HSE06-D3(BJ)//r²SCAN+rVV10 gives SiCl4 adsorbed on a-Si3N4 surface bearing 4.3 NH2 groups and 4.3 NH groups per nm² (1.16 nm² of surface per supercell) (remark: not checked against measurements; includes a surface proton's move; one patch of a glass that a learned potential made; the slab has a lower form) an E_ads of the molecule (negative = bound) of -1.34 eV. RPBE//r²SCAN+rVV10 gives tetrakis(dimethylamido)hafnium adsorbed on Ru(0001) + (2×2)-O_hcp at θ = 1/4 (1.01 nm² of surface per supercell) (remark: not checked against measurements; crowded by its periodic images) an E_ads of the molecule (negative = bound) of 0.80 eV. rev-vdW-DF2//r²SCAN+rVV10 predicts that tricarbonyl(2,3-dimethylbutadiene)ruthenium adsorbed on clean TiN(100) (1.16 nm² of surface per supercell) (remark: not checked against measurements) has an E_ads of the molecule (negative = bound) of -1.26 eV. optB88-vdW//r²SCAN+rVV10 gives tricarbonyl(cycloheptatriene)molybdenum adsorbed on a full inhibitor layer of aniline (bound by aniline + OH* → C6H6N* + H2O; 4.5 per nm²) on amorphous Al2O3 with 7.2 OH per nm² (1.11 nm² cell) (remark: not checked against measurements; one patch of a glass that a learned potential made; the slab has a lower form) an E_ads of the molecule (negative = bound) of -0.74 eV.